| crystal | space group | theory | remark | result | experimental value |
|---|---|---|---|---|---|
| chromium(III) oxychloride | Pmmn | DFT (PBE) | in its own antiferromagnetic order | magnetic moment per atom 0.00 μ_B/atom | - |
| zircon-type scandium phosphate | I4₁/amd | revPBE+D3 | the highest of several in any direction | LO(Γ) frequency 1171 cm⁻¹ | - |
| rock-salt potassium bromide | - | DFT (r2SCAN) | - | theoretical Eg^dir 5.06 eV | band gap = 7.4 eV |
| inverse spinel NiFe2O4 | Imma | LAK | - | theoretical Eg^dir 1.27 eV | - |